Calculated properties

(101̄0)-oriented GaN with one Ga–NH₂ bond per surface Ga and one N–H bond per surface N, etch step *Ga + *NH2 + HF(g) → *Ga-F + NH3(g) (HF turning NH2 into NH3), 0.99 nm² surface cell by r2SCAN+rVV10 (remark: the saddle covers only a later part of the step) => Ga-F distance at the transition state (a bond that the reaction forms) 2.43 Å, N-H distance at the transition state (a bond that the reaction forms) 1.02 Å, scissile F–H bond length in the transition structure 1.79 Å, scissile N–Ga bond length in the transition structure 2.04 Å